[PET-MAD-S 1.6 (machine-learned potential)] tetragonal ScRu₂GeP (I4mm, no. 107): lowest Γ-point phonon frequency excluding acoustic modes (imaginary reported as negative) = 117.8 cm⁻¹
[PET-OMat-S (machine-learned potential)] BaAu2 (P6/mmm): lowest Γ-point phonon frequency excluding acoustic modes (imaginary reported as negative) = 44.52 cm⁻¹